Simulation summary

r2SCAN+rVV10 predicts that a free-standing (001) film of 6 cation layers cut from monoclinic (P21/c) Hf0.5Zr0.5O2 (Hf and Zr in alternate planes, 1×2 cell, bare) (remark: this method missed its lab check) has a percent change in the distance between cation planes 1 and 2 with respect to the bulk (counting inward from each surface and averaging the two) of 0.8 %, a percent change in the distance between cation planes 2 and 3 with respect to the bulk (counting inward from each surface and averaging the two) of 1.0 % and a percent change in the distance between cation planes 3 and 4 with respect to the bulk (counting inward from each surface and averaging the two) of 1.0 %.
r2SCAN+rVV10 gives a free-standing (011) slab of polar orthorhombic (Pca21) ZrO$_2$ with 8 cation layers (polarization along c, per 38 Å² cell: 2 H$_2$O on each side, 1 H⁺ removed from the positive side and added to the negative side) (remark: not checked against measurements) a relative change in interlayer spacing from the bulk value for cation layers 1 and 2 (layer 1 at the positive face of the polarisation) of -6.0 %, a relative change in interlayer spacing from the bulk value for cation layers 2 and 3 (layer 1 at the positive face of the polarisation) of 3.2 %, a relative change in interlayer spacing from the bulk value for cation layers 3 and 4 (layer 1 at the positive face of the polarisation) of -0.8 %, a relative change in interlayer spacing from the bulk value for cation layers 4 and 5 (layer 1 at the positive face of the polarisation) of 0.4 %, a relative change in interlayer spacing from the bulk value for cation layers 5 and 6 (layer 1 at the positive face of the polarisation) of -0.4 % and a relative change in interlayer spacing from the bulk value for cation layers 6 and 7 (layer 1 at the positive face of the polarisation) of 1.1 %.
r2SCAN+rVV10 gives a free-standing (100) film of 6 cation layers cut from non-polar orthorhombic (Pbcn) HfO2 (indexed on a 4.9 × 5.7 × 5.2 Å cell, bare) (remark: this method missed its lab check) a percent change in the distance between cation planes 1 and 2 with respect to the bulk (counting inward from each surface and averaging the two) of -0.7 %, a percent change in the distance between cation planes 2 and 3 with respect to the bulk (counting inward from each surface and averaging the two) of 0.2 % and a percent change in the distance between cation planes 3 and 4 with respect to the bulk (counting inward from each surface and averaging the two) of -0.1 %.